Cs8AgAuBr6 (Immm) by HSE06 -> ΔE_f -1.5 eV atom⁻¹